Computed values

substrate-free HfO2 film 6 cation layers thick, cut parallel to the (101) plane of the tetragonal P42/nmc crystal, indexed on a 3.6 × 3.6 × 5.2 Å cell, bare, doped with 1 Ba for Hf and 1 O vacancy per 45 Å² cell, dopants in the outermost cation layer by r2SCAN+rVV10 (remark: not checked against measurements; the doped film is only metastable) => solution energy (taking up rock-salt BaO and giving off monoclinic HfO2) -2.018 eV per Ba, dopant-induced shift in the vacuum-level step ΔE_vac (dopant side minus far side) -1.28 eV
gas-phase reaction Al(CH2CHCH2)(N(CH3)2)2 → Al(CH2CHCH)(N(CH3)2) + HN(CH3)2 by transition-state theory on ωB97M-V//PBE0-D3(BJ) with Lindemann falloff (remark: this method missed its lab check on main-group rates; the saddle lies below the separated products) => log10 of the rate constant in s⁻¹ at 300 °C in 100 Pa of N2 -1.7
m-hafnium(IV) oxide, titanium in an interstitial position, in the lowest form on its migration path by GGA-PBEsol (remark: not checked against measurements) => relaxation volume for q = +2, E_F at the VBM 4.9 Å^3, V_rel (q = +2, E_F = CBM) 7.9 Å^3
(101) face of alpha-cristobalite SiO2 carrying 4.9 hydroxyls per square nanometre as single silanols, surface O atom (bonded to H and Si, and to Hf of the adsorbate; 0.2 Å below the adsorbate-free surface's top heavy atom) beside the adsorbed product of the step Ga-O-H* + HfCl4 → Ga-O-HfCl3* + HCl (earlier: GaMe3 binds at O-H and loses Me as CH4, then H2O replaces the grafted group's Me with OH, releasing CH4 (twice)), coverage 0.61 per nm² by HSE06 ΔSCF on r2SCAN+rVV10 geometries (remark: its lab check passed, but had no case like this; the product may have lower forms) => O 1s core ionization energy (relative to the vacuum level of the surface with no adsorbate, calibrated using one experimental peak) 539.03 eV, oxygen 1s core-electron binding energy shift (ΔCEBE) from the same level in the substrate 1.08 eV
gas-phase DEA reaction AlClI + e⁻ → AlCl + I⁻ by PBE0-D3(BJ)//ωB97X-D3(BJ) (remark: not checked against measurements) => reaction threshold energy from thermochemistry at 0 K -1.21 eV
gas-phase dissociative electron attachment e⁻ + GeH2(OMe)2 → GeH(OMe)2⁻ + H by r2SCAN-D4//ωB97X-D3(BJ) (remark: not checked against measurements) => reaction threshold energy from thermochemistry at 0 K 1.34 eV
3C-SiC (F-43m), interstitial Fe, charge +2 by GGA-PBEsol => d(Fe–Si) for the 4 closest Si atoms 2.09 angstrom, force constant k of the Fe–Si stretch (4 nearest Si atoms) 14.2 eV/Å², d(Fe–C) for the 6 closest C atoms 2.15 angstrom, force constant k of the Fe–C stretch (6 nearest C atoms) 4.6 eV/Å²
(100) HfF4 with one additional HfF4 unit, ligand transfer F* + SiHCl(CH3)2 → Cl* + SiHF(CH3)2, which hands Cl to the added Hf atom (originally bonded to 6 F), 1.52 nm² cell by transition-state theory on ωB97M-V//r2SCAN+rVV10 (remark: r2SCAN+rVV10 missed its lab check on barriers) => lg(r/s⁻¹) per free surface site at 150 °C, starting from the gas at a pressure of 1 Torr -0.3, lg(r/s⁻¹) per free surface site at 250 °C, starting from the gas at a pressure of 1 Torr -0.2, lg(r/s⁻¹) per free surface site at 350 °C, starting from the gas at a pressure of 1 Torr -0.1, log10 of the rate coefficient in s⁻¹ for crossing the activation barrier from the adsorbed state, 150 °C 3.7, log10 of the rate coefficient in s⁻¹ for crossing the activation barrier from the adsorbed state, 250 °C 5.3, log10 of the rate coefficient in s⁻¹ for crossing the activation barrier from the adsorbed state, 350 °C 6.5
clean (110) surface of molybdenum, O atom (bonded to 2 H, and to Mo of the surface) of intact adsorbed H2O, coverage 0.89 per nm² by r2SCAN ΔSCF on r2SCAN+rVV10 geometries (remark: at best metastable, as a reacted form is lower) => O 1s binding energy (referenced to the Fermi level, calibrated to one measured line) 533.64 eV
an O vacancy in amorphous In-Ga-Zn oxide (In:Ga:Zn = 4:1:1), 174-atom sample no. 1 by DD-PBE0 + transition-state theory with r2SCAN prefactors (remark: a learned potential made the glass; not checked against measurements; the highest saddle's energy is only estimated) => Arrhenius E_a of defect diffusivity D, charge +2, 100–400 °C 1.44 eV, log10 of the pre-exponential factor of the diffusion coefficient in cm²/s, q = +2, from 100 to 400 °C -1.1
elemental silicon (Si), tantalum in an interstitial position, charge +1, spin 1, about C3v symmetry, nucleus: Si with 4 Si at 2.35 to 2.36 Å, 4.52 Å from the atom with the most spin, mean of 3 alike by DD-PBE0 on HSE06 geometries (remark: the ground state is unsure; sensitive to the k-mesh; the isotropic part lacks core polarization) => ²⁹Si Fermi contact term 3.45 MHz, axial component b of the ²⁹Si hyperfine tensor (A∥ = a + 2b) 0.24 MHz
zinc telluride (ZnTe), substitutional silicon on the zinc site by HSE (remark: spin-orbit coupling matters here, and is left out; a charge may not be stable) => (+2/+1) double donor level above the valence band 0.99 eV, (+2/+1) double donor level below the conduction band 1.33 eV, (+1/0) donor level above the valence band 1.06 eV, (+1/0) donor level below the conduction band 1.27 eV